Calculated properties

chalcopyrite copper aluminum sulfide in I4̄2d, Fe replacing Al (Fe(Al)), substitution level 1/8 by MACE-MPA-0 (machine-learned potential) → substitution energy 2.10 eV
BeCdGe2As4 in I-4 by DFT-HSE06 → hole effective mass mh* harmonically averaged over directions 0.158 mₑ, alloy formation enthalpy from the I4̄2d parent compounds CdGeAs₂ and BeGeAs₂ 42.09 meV atom⁻¹
orthorhombic ordered Cd₀.₂₅Zn₀.₇₅Te in Pmm2 by TPSS → calculated largest eigenvalue gap in the neighborhood of the Fermi level 1.205 eV, calculated highest occupied to lowest unoccupied eigenvalue gap 1.205 eV
Mo₄S₅Se₂Te, free-standing 2D crystal by r2SCAN+rVV10 (remark: doubtful) → VBM depth below vacuum 5.54 eV
cubic intermetallic UNi₄Zn in F4̄3m by r2SCAN+SOC → density of electronic states g(E) within roughly 0.4 eV on either side of the Fermi level 1.203 states/eV per atom
rhombohedral intermetallic AgZn₂Ga (112̄0) surface in R3m, slab thickness = 7.3 Å by DFT-PBEsol → surface energy per unit area 0.88 J m-2
orthorhombic copper zinc oxide Cu₂ZnO₃ (100) surface in Pmmn, slab thickness = 3.9 Å by r2SCAN+rVV10 → calculated minimum vertical band gap 0.309 eV
IrIBr2 in C2 by r2SCAN+rVV10 → average distance d_avg from I to the 2 nearest atoms 2.638 Å, average distance d_avg from Br to the 2 nearest atoms 2.510 Å
tetragonal intermetallic Sc₂Ag₃ (110) surface in I4/mmm, slab thickness = 9.8 Å by DFT (LDA) → vacuum work function 4.15 eV
cubic hafnium vanadium nitride Hf₃VN₄ in Pm3̄m by r2SCAN+D3(BJ) (remark: not the ground state) → V/N 11.1 Å³ per atom
orthorhombic lanthanum platinum germanide La₃Pt₄Ge₄ in Immm, neutral missing Ge atom (V(Ge)) (3-fold site), simulation box of 33 atoms by DFT-HSE06 → density of electronic states g(E) within roughly 0.4 eV on either side of the Fermi level 0.503 states/eV per atom
tetragonal intermetallic Mg₄AlSn in P4/mmm by DFT-r2SCAN → enthalpy of formation -0.05 eV/atom
tetragonal intermetallic Hf₂Bi in I4/mmm by DFT-r2SCAN → V/N 23.5 Å³ per atom
tetragonal intermetallic Sr₂Ag₄ZnAl₃ in P4̄m2, Tl replacing Al (Tl(Al)) (4-fold site), substitution level 1/12 by DFT-r2SCAN → density of electronic states g(E) within roughly 0.4 eV on either side of the Fermi level 0.508 states/eV per atom
stannite CZGS, Cd replacing Ge (Cd(Ge)), substitution level 1/4 by DFT-PBEsol → substitution energy 0.66 eV
4Hb-TaS2 in P63/mmc by HSE06+D3(BJ) → calculated VBM–CBM gap 0.00 eV